Q: What does MACE-MPA-0 (machine-learned potential) give for triclinic Hg2MnZnS2Se2 (P1, no. 1) (under biaxial strain of -1.5% in the (001) plane)?
A: The volume is 25.2 Å³ per atom.

Q: What does SevenNet-l3i5+D3(BJ) (machine-learned potential) give for orthorhombic BaSrCa2Ge2 (Pmn2_1, no. 31)?
A: The formation energy is -0.66 eV per atom.

Q: What does r2SCAN meta-GGA give for trigonal Ga3AlP2As2 (P3m1, no. 156) (ε = +2.4% along [1-100], all other strain components zero)?
A: The mean distance to the nearest neighbour is 2.403 Å, the shortest distance from Al to its first shell of neighbours is 2.405 Å and the longest distance from Al to its first shell of neighbours is 2.474 Å.

Q: What does r2SCAN meta-GGA give for trigonal In2GaN3 (P-3m1, no. 164)?
A: The lowest optical phonon at the zone centre (negative if imaginary) is 81.07 cm⁻¹, the mean lattice thermal conductivity at 300 K is 4.354 W/(m K), the lattice thermal conductivity across the c axis at 300 K is 4.215 W/(m K), the lattice thermal conductivity along the c axis at 300 K is 4.632 W/(m K) and the mean lattice thermal conductivity at 300 K with a single isotope of each element is 4.359 W/(m K).

Task: estimate the PET-OMAD-S+D3(BJ) (machine-learned potential) result for 2H-SnS2 (P-3m1, no. 164) (+0.8% [11-20] uniaxial strain).
Answer: energy relative to the unstrained cell 0.472 meV/atom and uniaxial stress, positive in tension 0.872 GPa

Q: What does r2SCAN+D3(BJ) give for TeSe2 (C2) (-1% uniaxial strain along [010])?
A: The energy relative to the unstrained cell is 0.141 meV/atom and the uniaxial stress, positive in tension is -0.157 GPa.

Task: estimate the DFT-LDA result for Te4As3PI4 (P3m1).
Answer: formation energy -0.29 eV per atom

Task: estimate the DFT (PBEsol) result for Cs2Mg3Zr2S8 (P-1) (remark: doubtful).
Answer: electron effective mass 2.51 electron masses

Task: estimate the RPA@r2SCAN result for orthorhombic Y2Ru2Ga (Immm, no. 71).
Answer: formation energy -0.48 eV per atom

Q: What does DFT (PBEsol) give for rhombohedral KZnSH (R-3m, no. 166)?
A: The electron effective mass is 0.24 electron masses.

Task: estimate the optB86b-vdW result for tetragonal TiNbAu (P4/nmm, no. 129) (+2.4% [100] uniaxial strain).
Answer: volume 17.3 Å³ per atom

Q: What does r2SCAN meta-GGA give for Mn4Ru2Al3Ga3 (I4/mmm)?
A: The density of states within about 0.4 eV of the Fermi level is 0.457 states/eV per atom, the spin polarisation near the Fermi level is -27.43 %, the highest zone-centre vibration of the computed cell is 342.0 cm⁻¹ and the largest spin moment on one atom is 3.276 μB.